{"compound": "Al₆PtCuRu₄", "space_group": "C2/m", "method": "rev-vdW-DF2", "density of states within about 0.4 eV of the Fermi energy [states/eV per atom]": 0.214}
{"compound": "CdPd₂Pt₂", "space_group": "Immm", "method": "optPBE-vdW", "density of states within about 0.4 eV of the Fermi energy [states/eV per atom]": 1.131}
{"compound": "Pd3Mg2In", "space_group": "P-3m1", "method": "LDA", "density of states within about 0.4 eV of the Fermi energy [states/eV per atom]": 0.374, "mixing energy relative to PdIn and PdMg in the Pm-3m structure [meV atom⁻¹]": -44.82}
{"compound": "Sn₃InAg₈", "space_group": "Imm2", "method": "r2SCAN+SOC", "density of states within about 0.4 eV of the Fermi energy [states/eV per atom]": 0.230}
{"compound": "Ba4Zn4SiGePb2", "space_group": "Imm2", "method": "AM05", "density of states within about 0.4 eV of the Fermi energy [states/eV per atom]": 0.413}
{"compound": "AgPt₂B", "space_group": "Cmmm", "method": "r²SCAN", "density of states within about 0.4 eV of the Fermi energy [states/eV per atom]": 0.325}
{"compound": "InRu₂Nb", "space_group": "R-3m", "system": "at the lattice parameters of CrRu₂In", "method": "optB88-vdW", "density of states within about 0.4 eV of the Fermi energy [states/eV per atom]": 0.172}
{"compound": "ScHf₃N", "space_group": "Cmcm", "method": "GGA-PBEsol", "density of states within about 0.4 eV of the Fermi energy [states/eV per atom]": 0.655, "maximum zone-centre phonon frequency ω_max of the modelled cell [cm⁻¹]": 600.4}
{"compound": "GaAlNb₅Ta₃Ge₂", "space_group": "P1", "method": "HSE", "density of states within about 0.4 eV of the Fermi energy [states/eV per atom]": 0.494, "mixing energy relative to Ta₈AlGaGe₂ and Nb₈AlGaGe₂ in the P422 structure [meV atom⁻¹]": -3.148}
{"compound": "Al₃Ni₈C", "space_group": "P422", "method": "LDA", "density of states within about 0.4 eV of the Fermi energy [states/eV per atom]": 0.676}
{"compound": "AgIr₂Mg₃", "space_group": "P4/mmm", "method": "LDA", "density of states within about 0.4 eV of the Fermi energy [states/eV per atom]": 0.427}
{"compound": "FeCo", "space_group": "R-3m", "method": "GGA-PBEsol", "density of states within about 0.4 eV of the Fermi energy [states/eV per atom]": 0.869, "spin polarization around the Fermi energy [%]": -64.89, "maximum zone-centre phonon frequency ω_max of the modelled cell [cm⁻¹]": 273.9, "highest spin moment of any atom [Bohr magnetons]": 2.742, "measured": "FeCo (Pm-3m): ordered moment = 2.9 μB (for Fe, ordered alloy, neutron diffraction and magnetometer)"}
{"compound": "HfZrSn2S8", "space_group": "C2/m", "method": "LDA", "density of states within about 0.4 eV of the Fermi energy [states/eV per atom]": 0.196}
{"compound": "ZrTi4HfN6", "space_group": "P3m1", "method": "r2SCAN+SOC", "density of states within about 0.4 eV of the Fermi energy [states/eV per atom]": 0.381}
{"compound": "CrB₄", "space_group": "Pnnm", "method": "PBEsol+SOC", "density of states within about 0.4 eV of the Fermi energy [states/eV per atom]": 0.117}
{"compound": "PdTaHfSb₃", "space_group": "I2₁2₁2₁", "method": "r²SCAN", "density of states within about 0.4 eV of the Fermi energy [states/eV per atom]": 0.530, "maximum zone-centre phonon frequency ω_max of the modelled cell [cm⁻¹]": 198.8}